In2Mg2Ca2Ba [R-3m, No. 166], (11-20)-oriented surface, 5.1-Å-thick slab by HSE06 (remark: doubtful: it includes the strain energy of another functional's geometry) -> surface formation energy 0.60 J m-2
GaMn [R-3m, No. 166], titanium dopant on a manganese site (site 1 of 3), 1 in every 13 substituted by PBEsol+DMFT -> largest persistent d-electron local moment in the paramagnet 1.828 μ_B, maximum short-time (τ = 0) d-shell moment 2.595 μ_B
NiMnBaP2 [I-4m2, No. 119], chromium dopant on a manganese site, 1 in every 5 substituted by PBEsol -> substitution energy E_sub 0.21 eV
CsNaPtAs2 [Cmcm], (100) surface, 10.2 Å film by r2SCAN -> computed VBM–CBM gap 0.30 eV
HgP2 [Pna21, No. 33], (100)-oriented surface, 9.8-Å-thick slab by r2SCAN -> surface formation energy 0.38 J m-2
ZnAuRbS2 [Cmme, No. 67], neutral zinc antisite on the gold site, cell size N_atoms = 30 by HSE06 -> computed largest energy gap near the Fermi level 2.223 eV, computed highest occupied to lowest unoccupied eigenvalue gap 0.000 eV
HfGeO4 [I41/a, No. 88], magnesium dopant on a hafnium site, 1 in every 4 substituted by GAM -> computed largest energy gap near the Fermi level 4.336 eV, computed highest occupied to lowest unoccupied eigenvalue gap 0.000 eV
GaB2NAs2 [P3m1, No. 156], neutral boron-site vacancy (next to 1 N), supercell size: 54 atoms, reference: pure elements by PET-OMAD-S (machine-learned potential) -> E_form 2.56 eV
AlIrZrMg [F-43m, No. 216], (110)-oriented surface, 6.8-Å-thick slab by LDA -> WF 3.93 eV
AgScSrSSe2 [Cmcm, No. 63], (110)-oriented surface, 7.7-Å-thick slab by HISS -> VBM depth below vacuum 5.62 eV
Zn3Cd2MgO6 [Pm, No. 6], copper dopant on a cadmium site (site 1 of 2), 1 in every 4 substituted by LDA (remark: doubtful) -> net μ_spin per cell 0.000 μ_B, maximum local spin moment 0.000 μ_B
layered perovskite Sr2RuO4 [I4/mmm], N substituting for O (next to 1 Ru), 1 in 20 by N12 (remark: doubtful: it includes the strain energy of another functional's geometry) -> substitution energy E_sub 4.25 eV
Y7ScO12 [Pm] by LDA (remark: doubtful) -> directional harmonic mean hole mass ⟨1/m_h*⟩⁻¹ 1.410 m_e
Al3CuMg3Ge2 [P-62m, No. 189], (10-10)-oriented surface, 11.6-Å-thick slab by r2SCAN -> computed VBM–CBM gap 0.00 eV
CmPd3 [Pm-3m], (111) surface, 4.7 Å film by r2SCAN+SOC (remark: not the ground state; doubtful: it includes the strain energy of another functional's geometry) -> surface formation energy 1.33 J m-2
HfZrRuCo [F-43m] by PBEsol -> second-order elastic constant C12 133.3 GPa, second-order elastic constant C44 64.66 GPa, maximum local spin moment 0.842 μ_B, Poisson's ratio from the Hill-averaged bulk and shear moduli 0.335, speed of sound (longitudinal, polycrystalline) 4.929 km/s, aggregate shear-wave velocity V_S 2.456 km/s
SnFrAs [P63mc, No. 186] by HISS+SOC -> computed minimum direct band gap 0.464 eV, directional harmonic mean hole mass ⟨1/m_h*⟩⁻¹ 0.151 m_e
FeHfGe [I4/mmm, No. 139], (001)-oriented surface, 19.7-Å-thick slab by optB86b-vdW -> net magnetic moment μ 0.57 μB/atom
Mo8WTa2 [C2/m, No. 12] by rMS-RPBEl -> electronic density of states near the Fermi level (within about 0.4 eV) 0.498 states/eV per atom
AgRbH2Br4 [I222, No. 23], chlorine dopant on a bromine site, 1 in every 16 substituted by LDA -> computed largest energy gap near the Fermi level 2.535 eV, computed highest occupied to lowest unoccupied eigenvalue gap 2.535 eV
SnZrS2Se2 [C2/m, No. 12], two-dimensional crystal, 1-layer-thick film by rVV10 (remark: doubtful) -> WF 6.33 eV
Al2In3P3Sb2 [R3m, No. 160] by r2SCAN -> ΔE_f -0.32 eV atom⁻¹
PbSnAgYS4 [P2/m, No. 10] by TPSS (remark: doubtful: it includes the strain energy of another functional's geometry) -> ΔE_mix vs. P2/m YAgSn2S4 and P2/m YAgPb2S4 -7.433 meV/atom
In2ZnSe4 [I41/amd, No. 141], silver dopant on a zinc site, 1 in every 4 substituted by r2SCAN -> unit cell dimension a 7.911 Å, c-axis lattice parameter 11.27 Å, average of the 4 shortest interatomic distances from the doping site 2.602 Å, relative change in volume per atom 1.154 %
MnSe2O5 [C2/c, No. 15], (001)-oriented surface, 5.1-Å-thick slab by HISS -> VBM depth below vacuum 7.00 eV
beta-AlCo, lithium dopant on a cobalt site, 1 in every 16 substituted by SCAN (remark: doubtful: it includes the strain energy of another functional's geometry) -> substitution energy E_sub 1.45 eV
Rb2CuAgZn2S4 [C2/m] by PET-MAD-S 1.6 (machine-learned potential) -> aggregate shear-wave velocity V_S 1.502 km/s, elastic Debye temperature θ_D 173.2 K
ZrScP2 [P4/mmm, No. 123], (110)-oriented surface, 10.5-Å-thick slab by HSE12s (remark: doubtful) -> WF 3.59 eV
ordered WSe1.5Te0.5, sulfur dopant on a selenium site (site 1 of 3) in a sheet, 8.33% S-doped by PBEsol -> electronic density of states near the Fermi level (within about 0.4 eV) 0.234 states/eV per atom
Ru2SrO6 [P-31m, No. 162], carbon dopant on an oxygen site, 16.7% C-doped by HSE06 (remark: doubtful: the cells may be in different spin or electronic states, so their differences needn't come from the stated change) -> computed highest occupied to lowest unoccupied eigenvalue gap 0.421 eV
La5Ru2Ga [Fmmm], Pb substituting for Ga, 1 in 4 by r2SCAN (remark: doubtful: the cells may differ in a second way, such as a distortion that only some of them made, so their differences needn't come from the stated change) -> substitution energy E_sub -0.67 eV
Nb2FeO6 [C2/m, No. 12], (001)-oriented surface, 17.9-Å-thick slab by HSE06 -> VBM depth below vacuum 5.16 eV